Simulation summary

Hf3TaS6Se2, free-standing 2D crystal, biaxially strained in plane by +6% by PBE+rVV10L -> N(E) within ~0.2 eV of E_F 0.426 states/eV per atom
Ta2WN3 in P-6, #174, -2.25% [0001] uniaxial strain, lateral dimensions fixed by PBE -> N(E) within ~0.2 eV of E_F 0.359 states/eV per atom, strain-induced change in total energy 11.32 meV per atom, applied uniaxial stress (σ > 0 for tension) -14.40 GPa
Cr3Si-type Ti3Hg by PBEsol (remark: doubtful: the average over energy may be far from the value at the Fermi level itself, and can even change the other way) -> N(E) within ~0.2 eV of E_F 0.880 states/eV per atom
GeTaCSn in Pmm2, #25 by PBEsol -> N(E) within ~0.2 eV of E_F 0.496 states/eV per atom, average v_F 4.725 10⁵ m/s
Ag5CuSn2 in Pmm2, #25, uniaxial strain ε = +1.5% along [100] by PBE -> N(E) within ~0.2 eV of E_F 0.258 states/eV per atom, strain-induced change in total energy 1.385 meV per atom, applied uniaxial stress (σ > 0 for tension) 1.132 GPa
1T-TaSe2 in P-3m1 by LDA -> N(E) within ~0.2 eV of E_F 0.469 states/eV per atom, average v_F 5.983 10⁵ m/s
Ta2Nb3N5 in R-3m by WC -> N(E) within ~0.2 eV of E_F 0.454 states/eV per atom
TiNb3Ru4 in Cmmm, #65, uniaxial strain ε = +2% along [100] by SCAN -> N(E) within ~0.2 eV of E_F 0.952 states/eV per atom